* Ca2AuCuP2 (space group P-6m2), neutral P vacancy (next to 3 Cu), 24-atom cell: r2SCAN mean outward shift of the defect site's first shell of neighbours 0.201 Å, largest shift of a host atom 0.201 Å